{"compound": "HgIn2As2Br2", "space_group": "C2", "system": "+3.38% shear strain between [001] and [010]", "method": "DFT (PBE)", "mean distance to the nearest neighbour [Å]": 2.634, "shortest distance from Br to its first shell of neighbours [Å]": 2.707, "longest distance from Br to its first shell of neighbours [Å]": 2.877}
{"compound": "ordered W0.5Mo0.5Se2", "system": "2D sheet, +1.2% biaxial strain in its plane", "method": "DFT (PBEsol)", "mean distance to the nearest neighbour [Å]": 2.526, "height between the outermost atoms [Å]": 3.309, "shortest distance from Mo to its first shell of neighbours [Å]": 2.525, "longest distance from Mo to its first shell of neighbours [Å]": 2.530}